orthorhombic ordered KCuSe0.25S0.75 [Imm2], (010) biaxial strain, ε = -2.4%; PET-OMAD-S+D3(BJ) (machine-learned potential); energy relative to the unstrained cell: 12.78 meV/atom; mean in-plane stress, positive in tension: -4.369 GPa
triclinic iron tetranitride [P-1], (001) biaxial strain, ε = -2%; r2SCAN (remark: without LO-TO splitting); highest zone-center phonon: 1238 cm-1
B2 PdAl [Pm-3m], (001) biaxial strain, ε = -1.2%; PBEsol (remark: doubtful: the k-mesh, or the interpolation on it, may be too coarse); lowest optical phonon at the zone centre (negative if imaginary): 239.0 cm⁻¹
orthorhombic CsHO [Cmc2_1]; r2SCAN; volume: 19 Å³/atom
trigonal BGa3Al4N8 [P3m1]; PET-MAD-S 1.6 (machine-learned potential); bulk modulus: 204 GPa
Al5Sb3As2 [Cm], +2.25% biaxial strain in the (001) plane; SevenNet-0 (machine-learned potential); volume: 28 Å³/atom
tetragonal Pt5Ni [P4/mmm]; PBEsol; density of states within about 0.2 eV of the Fermi level: 1.702 states/eV per atom; spin polarisation near the Fermi level: -7.42 %; largest spin moment on one atom: 0.581 μB
tetragonal BeMgZn2S4 [P-42m], (100) biaxial strain, ε = -0.5%; HSE06; calculated band gap: 4.1 eV
trigonal Sn2SiC [P3m1], +1% uniaxial strain parallel to [0001]; rSCAN; density of states within about 0.2 eV of the Fermi level: 0.156 states/eV per atom; mean Fermi velocity: 3.495 10⁵ m/s
orthorhombic ordered Cs0.25K0.75Cl [Cmmm], (010) biaxial strain, ε = +3%; r²SCAN+D4; calculated band gap: 5.5 eV
trigonal Pb4Bi [P-3m1]; r2SCAN; density of states within about 0.2 eV of the Fermi level: 0.573 states/eV per atom
AsSeBr [P21/m]; rVV10; calculated smallest direct gap: 1.100 eV